t-Se, -1.2% (0001) biaxial strain by optB88-vdW → energy relative to the unstrained structure 0.800 meV atom⁻¹, ⟨σ$_{∥}$⟩ (tension positive) -0.403 GPa
Sr$_{2}$ZrTiO$_{6}$ (I4/m), under uniaxial strain of -1.5% in the [110] direction by PET-MAD-S 1.6+D3(BJ) (machine-learned potential) → energy relative to the unstrained structure 2.462 meV atom⁻¹, σ$_{uniaxial}$ (tensile > 0) -4.150 GPa
GaInAsBi (P3m1), +2% biaxial strain in the (11-20) plane, other dimensions held by DFT (LDA) → energy relative to the unstrained structure 8.154 meV atom⁻¹, ⟨σ$_{∥}$⟩ (tension positive) 2.297 GPa
1T-SnS$_{2}$, under +3.6% shear between [1$\bar{1}$00] and [0001] by vdW-DF-cx → energy relative to the unstrained structure 1.235 meV atom⁻¹, τ$_{shear}$ 0.460 GPa
GeSi$_{2}$O$_{6}$ (C2), -2.4% [001] uniaxial strain, lateral dimensions fixed by DFT-PBE → energy relative to the unstrained structure 2.781 meV atom⁻¹, σ$_{uniaxial}$ (tensile > 0) -2.381 GPa
NaLiSbNbS$_{6}$ (R3), under uniaxial strain of +4.5% in the [0001] direction by DFT-PBE → energy relative to the unstrained structure 3.479 meV atom⁻¹, σ$_{uniaxial}$ (tensile > 0) 1.012 GPa
Sr2RuSnO6 (C2/m, no. 12), +2% uniaxial strain parallel to [001] by SevenNet-l3i5 (machine-learned potential) → energy relative to the unstrained structure 3.073 meV atom⁻¹, σ$_{uniaxial}$ (tensile > 0) 3.772 GPa
Co$_{4}$B$_{3}$ (C2/c), under uniaxial strain of +3% in the [010] direction by PET-OMat-S (machine-learned potential) → energy relative to the unstrained structure 6.296 meV atom⁻¹, σ$_{uniaxial}$ (tensile > 0) 7.906 GPa
GeSi$_{3}$ (Fmm2), -1.5% [001] uniaxial strain, lateral dimensions fixed by GFN1-xTB (tight binding) → energy relative to the unstrained structure 1.878 meV atom⁻¹, σ$_{uniaxial}$ (tensile > 0) -1.699 GPa
Pb$_{6}$CdZnSe$_{8}$ (P2/m), -1.5% (001) biaxial strain by DFT-PBE → energy relative to the unstrained structure 2.484 meV atom⁻¹, ⟨σ$_{∥}$⟩ (tension positive) -0.943 GPa
MgZnO$_{2}$ (Pm), biaxially strained by +2% in the (010) plane, cell otherwise fixed by PET-OMAD-S (machine-learned potential) → energy relative to the unstrained structure 8.008 meV atom⁻¹, ⟨σ$_{∥}$⟩ (tension positive) 5.263 GPa
WMoTe$_{4}$, nanosheet, -1.2% in-plane biaxial strain by DFT-PBE → energy relative to the unstrained structure 3.883 meV atom⁻¹, mean normal membrane stress (tension positive) -1.287 N/m
SiO2 (Ima2), +1.5% shear strain between [001] and [100] by non-SCC DFTB (tight binding) → energy relative to the unstrained structure 0.254 meV atom⁻¹, τ$_{shear}$ 0.320 GPa
SnPb$_{2}$S$_{3}$ (I4/mmm), +1.5% [001] uniaxial strain, lateral dimensions fixed by DFT (LDA) → energy relative to the unstrained structure 2.635 meV atom⁻¹, σ$_{uniaxial}$ (tensile > 0) 2.252 GPa
HfTiO4 (P21), +1% uniaxial strain along [001] by PET-OMat-S (machine-learned potential) → energy relative to the unstrained structure 0.818 meV atom⁻¹, σ$_{uniaxial}$ (tensile > 0) 2.556 GPa
TaNb$_{2}$P$_{3}$ (Fdd2), +0.75% (001) biaxial strain by PET-OMAD-S (machine-learned potential) → energy relative to the unstrained structure 1.796 meV atom⁻¹, ⟨σ$_{∥}$⟩ (tension positive) 2.494 GPa
Zn$_{3}$InGaO$_{6}$ (R3m), biaxially strained by +3.6% in the (0001) plane, cell otherwise fixed by DFT-PBEsol → energy relative to the unstrained structure 30.57 meV atom⁻¹, ⟨σ$_{∥}$⟩ (tension positive) 10.82 GPa
In$_{6}$PtGe$_{2}$O$_{9}$ (Fm$\bar{3}$m), +0.5% (001) biaxial strain by DFT-PBE → energy relative to the unstrained structure 0.209 meV atom⁻¹, ⟨σ$_{∥}$⟩ (tension positive) 0.717 GPa
hexagonal CdTe, +3% (0001) biaxial strain by Stillinger-Weber (force field) → energy relative to the unstrained structure 10.63 meV atom⁻¹, ⟨σ$_{∥}$⟩ (tension positive) 1.599 GPa
Cu4SnSiO8 (P2/m), +1.5% biaxial strain in the (001) plane by PET-OMat-S (machine-learned potential) → energy relative to the unstrained structure 3.579 meV atom⁻¹, ⟨σ$_{∥}$⟩ (tension positive) 3.467 GPa
zinc-blende GaAs (F$\bar{4}$3m), +1.5% (001) biaxial strain by SevenNet-0 (machine-learned potential) → energy relative to the unstrained structure 2.729 meV atom⁻¹, ⟨σ$_{∥}$⟩ (tension positive) 1.216 GPa
MgZnSn2O6 (R3), +2% biaxial strain in the (0001) plane, other dimensions held by DFT-PBE → energy relative to the unstrained structure 10.54 meV atom⁻¹, ⟨σ$_{∥}$⟩ (tension positive) 7.238 GPa
BiSbSe$_{2}$Te (R3m), +2% [1$\bar{1}$00] uniaxial strain, lateral dimensions fixed by PET-OMAD-S+D3(BJ) (machine-learned potential) → energy relative to the unstrained structure 2.822 meV atom⁻¹, σ$_{uniaxial}$ (tensile > 0) 1.494 GPa
InGa2AlO6 (R3), -3% uniaxial strain along [0001] by DFT-PBEsol → energy relative to the unstrained structure 7.841 meV atom⁻¹, σ$_{uniaxial}$ (tensile > 0) -7.953 GPa
Fe$_{2}$PtNi$_{9}$ (P4/mmm), biaxially strained by +3% in the (001) plane, cell otherwise fixed by MACE-MPA-0 (machine-learned potential) → energy relative to the unstrained structure 26.89 meV atom⁻¹, ⟨σ$_{∥}$⟩ (tension positive) 11.52 GPa
RuCuAl$_{2}$ (P4/mmm), biaxially strained by -3% in the (100) plane, cell otherwise fixed by DFT-PBE (remark: doubtful) → energy relative to the unstrained structure 29.09 meV atom⁻¹
SnSSe, nanosheet, -0.8% in-plane biaxial strain by PET-MAD-S 1.6 (machine-learned potential) → energy relative to the unstrained structure 1.523 meV atom⁻¹, mean normal membrane stress (tension positive) -0.761 N/m
SnGe (I-4m2), +1.6% biaxial strain in the (001) plane by GFN1-xTB (tight binding) → energy relative to the unstrained structure 3.274 meV atom⁻¹, ⟨σ$_{∥}$⟩ (tension positive) 1.045 GPa
CdSeMoO6, sheet, +0.5% biaxial strain in its plane by DFT-PBEsol → energy relative to the unstrained structure 0.144 meV atom⁻¹, mean normal membrane stress (tension positive) 0.659 N/m
Na2NiCl4 (I41/amd), +1.5% biaxial strain in the (001) plane by PET-OMat-S (machine-learned potential) → energy relative to the unstrained structure 0.868 meV atom⁻¹, ⟨σ$_{∥}$⟩ (tension positive) 0.349 GPa
SrPbTiSnO6 (Pmm2), +3% biaxial strain in the (001) plane by DFT (LDA) (remark: doubtful) → energy relative to the unstrained structure 21.51 meV atom⁻¹
TiAl$_{3}$C$_{3}$ (P6$_{3}$/mmc), +1% (0001) biaxial strain by MACE-MPA-0 (machine-learned potential) → energy relative to the unstrained structure 3.235 meV atom⁻¹, ⟨σ$_{∥}$⟩ (tension positive) 4.558 GPa